First-principles data

CsLaGe2O6 [No. 123] was studied in DFT (r2SCAN), where its density of states N(E) averaged over approximately E_F ± 0.2 eV equals 0.089 states/eV per atom.